DFT results

According to r2SCAN ΔSCF, Al on Sc's site next to F on O's site in cubic Sc2O3 in Ia-3 (charge +1, on the Sc site with 6 O at 2.12 Å, atom: Sc with 5 O at 2.03 to 2.16 Å and 1 F at 2.27 Å, 2.3 Å from the defect) (remark: such values missed their lab check, which had only other elements) has a core-level Sc 2p binding-energy shift (relative to the same site in the perfect crystal) of 0.46 eV, a core-level Sc 2p binding-energy shift (relative to the mean over Sc's sites in the perfect crystal) of 0.43 eV, an initial-state part of the Sc 2p shift (relative to the same site in the perfect crystal) of 0.46 eV and a final-state (screening) part of the Sc 2p shift (relative to the same site in the perfect crystal) of 0.00 eV.
At the HSE06 ΔSCF level, an O atom (bonded to 1 Si at 1.60 Å and 1 Ga at 1.81 Å with an angle of 120°; 3.1 Å from the defect's centre; 1.0 Å into the amorphous SiO2 from the interface at the metal face (0001) of Al0.25Ga0.75N) at a Ga dangling bond (backed by three N) (charge -1; 0.2 Å into the Al0.25Ga0.75N from the interface at the metal face (0001) of Al0.25Ga0.75N) in a stack of SiO2 on the polar faces of Al0.25Ga0.75N (remark: atoms' shifts narrowly missed their lab check; one small model of the interface) shows a core-level O 1s binding-energy shift (relative to the mean line inside the amorphous SiO2 without the defect) of -2.23 eV.
According to LAK on r2SCAN geometries, an O atom (bonded to 3 Ga and 1 Zn; to 2 Ga and 1 Zn without the defect; 2.86 Å from the defect) at interstitial H (charge -1; as a hydroxyl; nearest metals Ga at 2.4 Å, Zn at 2.5 Å, Ga at 2.7 Å, Zn at 2.8 Å and Ga at 2.9 Å) in amorphous gallium-zinc oxide (2:1 Ga:Zn) (remark: such values missed their lab check; a learned potential made the glass; metals trap two of the electrons; includes a lasting rearrangement of the glass) has a quadrupole coupling C_Q of ¹⁷O of -3.77 MHz.
At the rev-vdW-DF2 with HSE06 band edges level, a Fe interstitial defect (Fe_i) in ordered AlSb0.75As0.25 in P-43m (ordered alloy, elemental reference states for all atomic chemical potentials) (remark: a lower state may be missing; not checked against measurements) shows a formation energy with Fermi level in mid gap of 1.95 eV and a most stable charge with Fermi level in mid gap of 1 e.
According to PW6B95-D3(BJ)//ωB97X-D3(BJ), the complex between the products Ni(CH2CHCH2)(PH2) and CH3CHCH2 of the gas-phase Ni(CH2CHCH2)2 + PH3 protolysis (multiplicity = 1) (remark: not checked against measurements) has an enthalpy at 298 K relative to the separated reactants of -43.7 kJ/mol.
According to r2SCAN+rVV10, 3/4-ML F-covered GaN(0001) (ML = one F per top Ga) after uptake of 1.0 HF per nm² (1.05 nm² surface cell) (remark: the polar slab has an unscreened field) has a mean Bader charge before the modification (surface F bonded to 1 H of the added atoms) of -0.75 e and a mean Bader charge after the modification (surface F bonded to 1 H of the added atoms) of -0.75 e.
At the PBEsol ΔSCF on r2SCAN+rVV10 geometries level, an F atom (in F2S; bonded to S; F-S 1.63 Å) of reacted SF4 (split into F2S (on Ni) and 2 × F (on Si)) on clean NiSi(010) (Pnma setting, b the shortest axis) (adsorption density 0.89 nm⁻²) (remark: its lab check passed, but had no case like this; the thin slab distorts; the surface is metastable, as it has a lower form; other products may be lower) shows a core-level F 1s binding energy (from the Fermi level, calibrated to one measured line) of 684.89 eV.
According to r2SCAN on HSE06 geometries, Ni on B's site in BN in F-43m (charge -1, spin 1, about Cs symmetry, nucleus: B with 4 N at 1.51 to 1.59 Å, 2.59 Å from the atom with the most spin, mean of 2 alike) (remark: in a test radical the isotropic part was over 25% off the all-electron value) has an isotropic ¹¹B hyperfine coupling a of -2.41 MHz and an axial ¹¹B hyperfine coupling b (A∥ = a + 2b) of 1.11 MHz.